Computed values

| Compound | Space group | Theory | Remark | Magnetization M [Bohr magnetons per atom] |
|---|---|---|---|---|
| LiTaWO6 | Ima2, No. 46 | DFT (r2SCAN) | - | 0.00 |
| GeOsS | Pmn21 | DFT (r2SCAN) | - | 0.00 |
| Tl2MgO4 | Imma, No. 74 | DFT (r2SCAN) | - | 0.00 |
| Bi6Mg3Te2Br8 | P-1, No. 2 | DFT (r2SCAN) | - | 0.00 |
| KFe2Cr2Se5 | R3m, No. 160 | DFT (r2SCAN) | - | 0.00 |
| AuInSe2 | Pccm, No. 49 | r2SCAN+rVV10 | - | 0.00 |
| Li2Co3MnO8 | R-3m, No. 166 | r2SCAN+U | - | 0.00 |
| CaCu2Ga | Pmma | DFT (r2SCAN) | - | 0.00 |
| Cs5Lu3Cr2S10 | R-3m | r2SCAN+rVV10 | the magnetic order is undecided | 0.30 |
| Ca4Mn2As2Te3 | P-3m1, No. 164 | DFT (r2SCAN) | - | 0.00 |
| Hf2Fe3Sb2 | R3m | DFT (PBE) | - | 0.00 |
| Li2UZrSe4 | R-3m | DFT (r2SCAN) | the magnetic order is undecided | 0.38 |
| Cr3As | Pm-3n, No. 223 | DFT (PBE) | - | 0.00 |
| Rb2PbTa2O7 | Fmm2 | DFT (r2SCAN) | - | 0.00 |
| Ni6Fe3Si3O16 | R3m, No. 160 | DFT (r2SCAN) | the magnetic order is undecided | 0.57 |
| NaCuO2 | C2/m, No. 12 | DFT (r2SCAN) | - | 0.00 |
| K6BiH2Br | Fm-3m, No. 225 | r2SCAN+rVV10 | - | 0.00 |
| CuBr | I4/m, No. 87 | r2SCAN+D4 | - | 0.00 |
| Mn2CrO6 | P1, No. 1 | r2SCAN+U | - | 0.00 |
| NaCuF4 | Cmc21, No. 36 | DFT (r2SCAN) | - | 0.00 |
| NaZn2InS4 | P-3m1, No. 164 | DFT (r2SCAN) | - | 0.00 |
| Ta2V3Os2Si | Pm, No. 6 | DFT (r2SCAN) | - | 0.00 |
| Na2MgTe2 | P-3m1, No. 164 | r2SCAN+rVV10 | - | 0.00 |
| Bi4O5Se | C2/m | DFT (PBEsol) | - | 0.00 |
| La2GaI2 | P-3m1, No. 164 | r2SCAN+rVV10 | - | 0.00 |
| Cs2GeIF5 | P2, No. 3 | r2SCANh | - | 0.00 |
| VMnOsGe | F-43m, No. 216 | DFT (r2SCAN) | - | 0.00 |
| Y2PtAs | Cmcm | DFT (r2SCAN) | - | 0.00 |
| Li3BN2 | R-3m, No. 166 | DFT (r2SCAN) | - | 0.00 |
| MnCo4P | Cmcm, No. 63 | DFT (r2SCAN) | - | 1.58 |
| MgCo2MnO4 | P2, No. 3 | r2SCAN+U | - | 0.38 |
| Cs2AgSr2I5 | P4/mmm | rev-vdW-DF2 | - | 0.00 |